Calculated properties

According to PBE0-D3(BJ)//ωB97X-D3(BJ), the SiH2(NiPr2)⁺ + H + 2e⁻ channel in electron ionization of gaseous SiH3(NiPr2) (remark: not checked against measurements) has a thermochemical threshold energy at 0 K of 9.64 eV.

According to CCSD(T)//ωB97X-D3(BJ), the dissociative attachment process e + InCl3(OH2) → Cl⁻ + InCl2(OH2) in the gas phase (remark: not checked against measurements) has a thermochemical threshold energy at 0 K of 0.34 eV.

According to r2SCAN-D4//ωB97X-D3(BJ), the gas-phase ion-pair formation e⁻ + CrO2Br2 → CrO2Br⁺ + Br⁻ + e⁻ (remark: not checked against measurements; a ground state's spin is unsure) has a thermochemical threshold energy at 0 K of 9.65 eV.

At the B2GP-PLYP-D3(BJ)//ωB97X-D3(BJ) level, the gas-phase ion-pair formation e⁻ + BCl(PH3) → BCl⁻ + PH3⁺ + e⁻ (remark: not checked against measurements; a ground state's spin is unsure; the neutral has a lower form) shows a thermochemical threshold energy at 0 K of 9.79 eV.